{"compound": "Sc2NbRu3", "space_group": "Cmmm", "method": "DFT-r2SCAN", "resistivity times mean free path along worst axis [×10⁻¹⁶ Ω m²]": 17.4}
{"compound": "NaMnAs2O7", "space_group": "C2", "method": "r²SCAN+U", "electron density of states mass [m_e]": 2.3, "effective density of conduction states at 300 K [per cm³]": 8.5e+19, "distance to the next conduction band of its spin [eV]": 2.04, "hole mass [m_e]": 1.0, "hole density of states mass [m_e]": 2.8, "effective density of valence states at 300 K [per cm³]": 1.2e+20}